Calculated properties

monoclinic hafnium dioxide, Na incorporated on the Hf sublattice, net spin 2 μB at charge +1 and 1 μB at charge 0 by HISS (remark: the same atoms are lower as another defect; one vibration describes it poorly; the host also self-traps holes; from an extrapolated curve; such barriers missed their lab check, and real ones can be far lower) -> classical barrier to hole trapping by the defect in charge state 0, from configuration-coordinate curves 0.03 eV, activation barrier for capture of a hole at charge 0, Marcus model 0.04 eV
non-crystalline In–Ga–Zn oxide with [In]:[Ga]:[Zn] = 10:1:1, In atom (bonded to 6 O; 3.54 Å from the defect) at an O vacancy holding one H (charge +1; as H on metal; the missing O was bonded to 4 In; nearest metals In at 2.1 Å, In at 2.2 Å, In at 2.3 Å, In at 2.6 Å and In at 3.5 Å) by r²SCAN (remark: not checked against measurements; a learned potential made the glass; without the cell's charged background, about 0.2 eV higher per unit of positive charge; with the core hole its sign may differ) -> initial-state contribution to the In 1s binding energy shift from the average over In atoms in the defect-free film -0.08 eV, In 1s binding energy shift in the initial-state approximation, relative to the same atom without the defect -0.08 eV
Pca2₁ ZrO2 with 6.25% Gd on cation sites, compensated by vacancies on 1.56% of O sites, (001) film at +3% biaxial strain, one quasi-random Zr30Gd2O63 cell, uniform polarization reversal through the tetragonal structure by r2SCAN+rVV10 (remark: not checked against measurements; the tetragonal structure is no minimum here, so the path may pass by others) -> energy difference between the reversed and initial states at fixed dopant positions 10.3 meV per formula unit, switched charge density along c divided by two (Ps) 36.3 μC cm⁻²
ZnInGaO4 (space group R3m), Ca on Zn's site, ordered model, neutral, 1e20 defects/cm³ by r2SCAN + T-matrix and Boltzmann transport (remark: this method missed its lab check; the real, disordered material conducts heat much less well) -> κ_lat perpendicular to c at 300 K 24.3 W/m·K, κph(300 K) along c 18.1 W/m·K
C_Se defect in a free-standing GaSe monolayer by rev-vdW-DF2 (remark: such values missed their lab check) -> ε(2+/+) − Ev -0.75 eV, Ec − ε(2+/+) 2.62 eV, Fermi-level position of the +2/+1 charge-state transition, with the vacuum level as zero -6.77 eV, ε(+/0) − Ev -0.20 eV, donor ionization energy (+/0) 2.07 eV, Fermi-level position of the +1/0 charge-state transition, with the vacuum level as zero -6.22 eV
NEt3 adsorbed on amorphous SiO2 with 4.1 Si-CH3 per nm², coverage 0.69 per nm², intact by RPBE-D3//r2SCAN+rVV10 (remark: not checked against measurements; one small patch, and a learned potential made the glass) -> adsorption energy (negative if bound) -0.60 eV
amorphous Ga-Zn mixed oxide with a molar Ga-to-Zn ratio of 1:1, O atom (bonded to 1 Ga and 2 Zn at 1.80 to 1.96 Å), defect-free, quenched sample 2 by LAK on r2SCAN geometries (remark: such values missed their lab check; a learned potential made the glass; the sign means little, as η is near 1) -> oxygen-17 quadrupolar coupling C_Q -4.16 MHz
the gas-phase reaction Al(iPr)Cl2 → AlHCl2 + propene by r2SCAN-D4//PBE0-D3(BJ) (remark: the same calculation in ωB97M-V missed its lab check) -> ΔH‡ (298 K), one step 130.4 kJ/mol
atomic iodine adsorbed on Ti5Si3(0001) exposing both Si and Ti atoms by rev-vdW-DF2 (remark: this method missed its lab check on binding energies; the program warned about an electronic state) -> adsorption free energy in the harmonic approximation at 200 °C and 10 Pa -3.07 eV, adsorption free energy in the harmonic approximation at 300 °C and 10 Pa -2.86 eV, adsorption free energy in the harmonic approximation at 400 °C and 10 Pa -2.65 eV
Mo(110)-(2×1) with 0.5 ML of O in threefold hollow sites, C atom (bonded to O and Ru, and to 2 Mo of the surface) of intact adsorbed tricarbonyl(1,3-cyclohexadiene)ruthenium, coverage 0.89 per nm² by RPBE ΔSCF on r2SCAN+rVV10 geometries (remark: its lab check passed, but had no case like this; at best metastable, as a reacted form is lower) -> C 1s core-level binding energy relative to EF (calibrated against one experimental peak) 285.32 eV
subsurface interstitial N under the ferromagnetic Co(0001) surface, 2.1 N atoms/nm², most stable site up to 2.15 Å deep by RPBE on rescaled rev-vdW-DF2 geometries (remark: the same calculation in rev-vdW-DF2 missed its lab check on pure metals) -> N absorption energy E_abs referenced to gas-phase NH3 − 3/2 H2 (negative values are exothermic) 1.88 eV, ΔE relative to on-surface N 1.13 eV
hydroxylated monoclinic ZrO2(001) surface (7.5 bridging OH/nm²), surface O atom (bonded to H and 2 Zr; level with the surface's top heavy atom; one of 4 alike) by HSE06 ΔSCF on r2SCAN+rVV10 geometries (remark: its lab check passed, but had no case like this) -> O 1s core ionization energy (vacuum-level reference, calibrated using one measured peak) 536.25 eV, O 1s relative binding energy (substrate line set to zero) 1.21 eV
hydroxylated β-Ga2O3(010) surface (5.8 terminal OH nm⁻², 5.8 bridging OH nm⁻²), reaction (O)2GaEt* + H2O → (O)2Ga(OH)* + C2H6 (co-reactant's ligand exchange; following O-H* + GaEt3 → O-GaEt2* + C2H6 and then O-H* + O-GaEt2* → (O)2GaEt* + C2H6; the grafted Ga is bonded to two O and two OH of the surface), 1.37 nm² cell by RPBE//r2SCAN+rVV10 (remark: not checked against measurements) -> energy of adsorption before reaction, with negative values for bound states -0.38 eV, reaction energy with both reactants and products at infinite separation -0.39 eV, energy change from the separated reactants to the separated products, at the energetically preferred site found -0.90 eV, energy of the adsorbed products relative to the separated reactants, before desorption -0.12 eV, energy required to desorb the gaseous product -0.27 eV
non-crystalline In–Ga–Zn oxide with [In]:[Ga]:[Zn] = 5:1:6, O atom (bonded to 1 In and 3 Zn; to 3 Zn without the defect; 3.70 Å from the defect) at interstitial H (charge +1; as a hydroxyl; nearest metals Zn at 2.5 Å, In at 2.6 Å, In at 2.7 Å, In at 3.1 Å and Ga at 3.2 Å) by r²SCAN (remark: not checked against measurements; a learned potential made the glass; without the cell's charged background, about 0.2 eV higher per unit of positive charge; with the core hole its sign may differ) -> initial-state contribution to the O 1s binding energy shift from the average over O atoms in the defect-free film 0.73 eV, O 1s binding energy shift in the initial-state approximation, relative to the same atom without the defect 0.55 eV
NH2 overlayer on Ir(111), 1.03 nm² cell by r2SCAN+rVV10//rev-vdW-DF2 (remark: lies above a mixture of thinner and denser layers in rev-vdW-DF2) -> mean energy of formation per adsorbate from NH3(g) and H2(g) at 12.6 per nm² 0.01 eV, mean energy of formation per adsorbate from NH3(g) and H2(g) at 13.6 per nm² 0.12 eV
formation of [FeCl3(H2O)2]⁻ from [FeCl2(H2O)4] and Cl⁻ in aqueous solution with release of 2 H2O by LC-ωPBE-D3(BJ)/SMD//B3LYP-D4 with no outer waters (remark: the same calculation in ωB97M-V/SMD missed its lab check; the method's mean absolute error on like measurements is 8.8 log units) -> log10 of the stability constant at 25 °C 8.7
adsorbate-free Si(001)-(2×1) strained biaxially by −1.5% in the surface plane, reaction GeH4(g) → GeH3* + H* (dissociative adsorption) at the two atoms of one dimer (bare Si and bare Si), 2.29 nm² cell by transition-state theory on HSE06-D3(BJ)//r2SCAN+rVV10 (remark: r2SCAN+rVV10 missed its lab check on barriers) -> log₁₀ of the first-order rate constant for reaction from the adsorbed state, in s⁻¹, at 800 °C 10.4, log₁₀ of the first-order rate constant for reaction from the adsorbed state, in s⁻¹, at 1000 °C 10.7
borophosphosilicate glass with a 3:2:14 molar ratio of boron to phosphorus to silicon (model composition Si28B6P4O75), reaction P-O + H2O → P-OH + H-O of one molecule with one P-O bond, at one 1.57 Å bond picked as typical, with the attacked P bonded to 4 O, and the leaving O to 1 P and 1 Si at an angle of 127° to the bond by r2SCAN+rVV10 (remark: barely checked against measurements; the glass is a bond-switching model; other bonds change too; probably about 0.2 eV too low, to judge by coupled cluster on molecules; the highest of 3 saddles; the H passes by way of another atom; includes the molecule's move from another atom, where it may react more easily; a higher saddle may lie on the way) -> E_act with respect to the molecule's most favorable state next to the bond 1.64 eV
bare W(110) surface, Si2Cl6 adsorbed on a full inhibitor layer of aniline (bound by aniline → C6H6N* + ½ H2; 2.0 per nm²), 1.48 nm² cell by transition-state theory on r2SCAN+rVV10 (remark: not checked against measurements; with estimated vibrations) -> Ea(molecular desorption, 400 °C) in the Arrhenius rate law 2.35 eV, log10(A_des / s⁻¹) for molecular desorption at 400 °C 17.6, 250 °C rate constant for desorption as the intact molecule, as log10(k/s⁻¹) -5.0, 400 °C rate constant for desorption as the intact molecule, as log10(k/s⁻¹) 0.1, 550 °C rate constant for desorption as the intact molecule, as log10(k/s⁻¹) 3.3
clean TiN(100), N atom (bonded to 3 C, and to Ti of the surface) of intact adsorbed NMe3, coverage 0.86 per nm² by r2SCAN on r2SCAN+rVV10 geometries (remark: the hole is probably overscreened in this small cell) -> Bader charge of N with the core hole (hole charge included) -1.14 e, number of electrons gained by the adsorbate on core-hole formation from Bader analysis, which overestimates the charge transfer 0.39
pseudomorphic V on Au(100) by rev-vdW-DF2 (remark: the same calculation in r2SCAN+rVV10 missed its lab check on wetting; the program warned about an electronic state) -> energy released per atom on forming the first monolayer from free gas-phase atoms (positive if exothermic) 4.39 eV
a 5-layer stack of WSe2 in AbA BcB CaC AbA BcB stacking, sites lettered from the bottom, anions in capitals by optB86b-vdW (remark: not checked against measurements) -> separation of the closest atomic planes of layers 1 and 2 (numbered bottom to top) 3.197 angstrom, separation of the closest atomic planes of layers 2 and 3 (numbered bottom to top) 3.197 angstrom, separation of the closest atomic planes of layers 3 and 4 (numbered bottom to top) 3.197 angstrom, separation of the closest atomic planes of layers 4 and 5 (numbered bottom to top) 3.197 angstrom
elementary step *SiH3OC(CH3)(CHC(CH3)(O)) → *SiH2OC(CH3)(CHC(CH3)(O)) + *H on the Si termination of RhSi(011) (structure type MnP, cell axes b < a < c) by r2SCAN+rVV10//rev-vdW-DF2 (remark: not checked against measurements; a lower, chelated state may have been missed) -> energy of reaction with all species adsorbed separately -1.79 eV
AlN(10-10) surface passivated with one fluorine atom on every top-layer aluminum and one hydrogen atom on every top-layer nitrogen, etch step *AlF + *NH + HF(g) + HF(g) → *AlF-F + *NH-H + HF(g) (HF splitting its H-F bond over AlF and NH, with a second HF as the proton's relay), 0.93 nm² cell by transition-state theory on r2SCAN+rVV10 (remark: not checked against measurements; the products lie above the transition state) -> base-10 logarithm of the first-order rate constant in s⁻¹ for reaction of the adsorbed reactant at 25 °C -21.1, base-10 logarithm of the first-order rate constant in s⁻¹ for reaction of the adsorbed reactant at 250 °C -7.3, base-10 logarithm of the first-order rate constant in s⁻¹ for reaction of the adsorbed reactant at 600 °C -0.1
CH3CHNCH3_ads → CH3CNCH3_ads + H_ads step on the Ru/Si-terminated surface of CsCl-type RuSi(110) by rev-vdW-DF2 (remark: this method missed its lab check) -> Ea from the adsorbed reactant 0.43 eV, transition-state level on the energy profile, with the gas-phase reactant as zero -0.66 eV
V (single atom) / free-standing 1L h-BN with tetravacancy (1 N + 3 adjacent atoms missing), where it lands by r2SCAN+rVV10 -> electrons lost by V according to Bader charge analysis 1.81 e, Hirshfeld spin moment of V 1.53 μB, spin moment of the whole cell (N↑ − N↓) 3 μB, shortest V–N interatomic distance 1.84 angstrom
gaseous LaO(OH), name: hydroxooxolanthanum by ωB97M-V//ωB97X-D3(BJ) -> oxygen 2p content of the orbital vacated by vertical electron removal 78 %, lanthanum 5d content of the orbital vacated by vertical electron removal 8 %, lanthanum 5p content of the orbital vacated by vertical electron removal 4 %, weight of the vertical-ionisation hole orbital outside the span of the occupied free-atom shells 8 %, root-mean-square orbital radius r_rms of the electron removed by vertical ionization 1.4 angstrom
fluorinated wurtzite ZnO(10-10), with 11.9 F per nm², band of the symmetric Zn-F stretch of F bonded to two Zn (mixed with the skeletal bend at Zn bonded to two F and two O; 4 modes per cell), 1.3 nm² cell by GGA-PBEsol (remark: not checked against measurements; rough, from few k-points) -> integrated IR absorption intensity per cell, summed over both in-plane polarisations 96 km/mol
near-surface B diffusion into the Si-terminated TaSi2(10-12) slab, 1.0 B atoms/nm², from its most stable site on the surface to that up to 2.15 Å deep by rev-vdW-DF2 (remark: not checked against measurements) -> zero-point-exclusive overall barrier height 1.32 eV, ZPE correction to the activation energy -0.03 eV, attempt frequency ν0 (T = 300 °C) 8.4e+12 s⁻¹
gaseous SnCl3(SMe), name: trichloro(methanethiolato)tin by binary-encounter-Bethe (BEB) theory on Hartree-Fock orbitals with an ωB97M-V threshold (remark: not checked against measurements) -> total EI cross section (10 eV) 0.0254 Å², total EI cross section (12 eV) 0.395 Å², total EI cross section (15 eV) 2.19 Å², total EI cross section (20 eV) 6.68 Å², total EI cross section (30 eV) 12.7 Å², total EI cross section (50 eV) 17.4 Å²
bare Ru(0001) surface, (1,3-cyclohexadiene)(p-cymene)ruthenium adsorbed on a full inhibitor layer of (dimethylamino)trimethylsilane (bound by SiMe3(NMe2) → SiC5H14N* + ½ H2; 1.9 per nm²), less one molecule per cell,, 1.57 nm² cell by transition-state theory on rev-vdW-DF2//r2SCAN+rVV10 (remark: not checked against measurements; with estimated vibrations) -> Ea(molecular desorption, 250 °C) in the Arrhenius rate law 1.78 eV, 150 °C rate constant for desorption as the intact molecule, as log10(k/s⁻¹) -1.4, 250 °C rate constant for desorption as the intact molecule, as log10(k/s⁻¹) 2.6, 350 °C rate constant for desorption as the intact molecule, as log10(k/s⁻¹) 5.4
NH2/NH-terminated β-Si3N4(0001) with 6.0 NH2 nm⁻² and 6.0 NH nm⁻², surface N atom (bonded to 2 H and Si, and to Sn of the adsorbate; donating 2 H bonds to N; 0.1 Å below the adsorbate-free surface's top heavy atom) beside intact adsorbed SnCl4, coverage 0.67 per nm² by r2SCAN on r2SCAN+rVV10 geometries -> Q_Bader of N (ground state) -1.63 e, Bader charge of N with the core hole (hole charge included) -1.46 e